Calculated properties

When Mn in the Σ11 (113) symmetric grain boundary with a [1-10] tilt axis in bcc Mo (substitutional at Mo site, 1.01 solute atoms/nm²) is calculated with PBEsol + Landauer transport (remark: the same calculation in r2SCAN missed its lab check on pure metals' clean boundaries; what a magnetic solute adds depends strongly on the functional; the functionals differ on the solute's moment; may not be converged; its magnetic state is unsure), the specific resistance for spin-up electrons is 1.67 fΩ m² and the AR_↓ is 1.67 fΩ m².

When W on Hf's site in HfZrO4 (space group Pc) (polar orthorhombic phase, Hf and Zr in alternate (001) planes, charge -1, spin 3/2, about C1 symmetry, nucleus: O with 1 Zr at 2.11 Å, 1 Hf at 2.12 Å and 1 W at 2.13 Å, 2.13 Å from the atom with the most spin) is calculated with PBEsol on HSE06 geometries, the ¹⁷O Fermi contact term is 1.40 MHz, the uniaxial hyperfine constant b of the oxygen-17 nucleus (A∥ = a + 2b) is 1.42 MHz and the spin density integrated over the atom's Voronoi cell is 0.093 electrons.